First-principles data

- gaseous GeCl3(NEt2), name: trichloro(diethylamino)germane: ωB97M-V//ωB97X-D3(BJ) (remark: the ion is at best metastable) change in the cation's energy on relaxing from the neutral's geometry -0.63 eV